First-principles data

Within r²SCAN, Li3Pb (Fm-3m) is found to have a superconducting gap of 0.099 meV, a London penetration depth of 41 nm, a coherence length of 1300 nm, a Sommerfeld coefficient with phonon enhancement of 4.4 mJ/(K² mol of formula units), a states of both spins at Fermi level of 0.31 per eV per atom and a plasma energy of 5.9 eV. Ti3GaN (Cmcm) was studied in r²SCAN, where its superconducting gap equals 0.041 meV, its London penetration depth equals 62 nm, its coherence length equals 1300 nm, its Sommerfeld coefficient with phonon enhancement equals 9.1 mJ/(K² mol of formula units), its states of both spins at Fermi level equals 0.56 per eV per atom and its plasma energy equals 3.7 eV. Within r²SCAN, Ag4MgY5 (#123) is found to have a superconducting gap of 0.021 meV, a London penetration depth of 56 nm, a coherence length of 3500 nm, a Sommerfeld coefficient with phonon enhancement of 23 mJ/(K² mol of formula units), a states of both spins at Fermi level of 0.70 per eV per atom and a plasma energy of 4.2 eV. Within r²SCAN, Ti4C3 (#12) is found to have a superconducting gap of 0.023 meV, a London penetration depth of 71 nm, a coherence length of 2400 nm, a Sommerfeld coefficient with phonon enhancement of 8.0 mJ/(K² mol of formula units), a states of both spins at Fermi level of 0.36 per eV per atom and a plasma energy of 3.2 eV. Within r²SCAN, SnAuCu (#139) is found to have a superconducting gap of 0.060 meV, a London penetration depth of 33 nm, a coherence length of 2700 nm, a Sommerfeld coefficient with phonon enhancement of 3.0 mJ/(K² mol of formula units), a states of both spins at Fermi level of 0.29 per eV per atom and a plasma energy of 7.4 eV. Within r²SCAN, CsCl-type GaNi is found to have a superconducting gap of 0.12 meV, a gap spread of 120 %, a London penetration depth of 32 nm, a coherence length of 960 nm, a Sommerfeld coefficient with phonon enhancement of 2.8 mJ/(K² mol of formula units) and a states of both spins at Fermi level of 0.40 per eV per atom. Within r²SCAN, Ga4Ba (#139) is found to have a superconducting gap of 0.052 meV, a London penetration depth of 49 nm, a coherence length of 2400 nm, a Sommerfeld coefficient with phonon enhancement of 4.4 mJ/(K² mol of formula units), a states of both spins at Fermi level of 0.27 per eV per atom and a plasma energy of 4.8 eV. Within r²SCAN, Rh3Y2La2 (#199) is found to have a superconducting gap of 0.19 meV, a gap spread of 20 %, a London penetration depth of 100 nm, a coherence length of 210 nm, a Sommerfeld coefficient with phonon enhancement of 15 mJ/(K² mol of formula units) and a states of both spins at Fermi level of 0.57 per eV per atom. Pd2As (#36) was studied in r²SCAN, where its superconducting gap equals 0.15 meV, its gap spread equals 80 %, its London penetration depth equals 85 nm, its coherence length equals 370 nm, its Sommerfeld coefficient with phonon enhancement equals 3.1 mJ/(K² mol of formula units) and its states of both spins at Fermi level equals 0.28 per eV per atom. Within r²SCAN, SrNb4O6 (P4/mmm) is found to have a superconducting gap of 0.021 meV, a gap spread of 250 %, a London penetration depth of 75 nm, a coherence length of 3500 nm, a Sommerfeld coefficient with phonon enhancement of 7.2 mJ/(K² mol of formula units) and a states of both spins at Fermi level of 0.21 per eV per atom. Within r²SCAN, Zn5Mg5Ba2 (#47) is found to have a superconducting gap of 0.10 meV, a London penetration depth of 53 nm, a coherence length of 840 nm, a Sommerfeld coefficient with phonon enhancement of 22 mJ/(K² mol of formula units), a states of both spins at Fermi level of 0.53 per eV per atom and a plasma energy of 4.5 eV. Ti5C4O (#166) was studied in r²SCAN, where its superconducting gap equals 4.6 meV, its gap spread equals 32 %, its London penetration depth equals 74 nm, its coherence length equals 7.8 nm, its Sommerfeld coefficient with phonon enhancement equals 22 mJ/(K² mol of formula units) and its states of both spins at Fermi level equals 0.45 per eV per atom.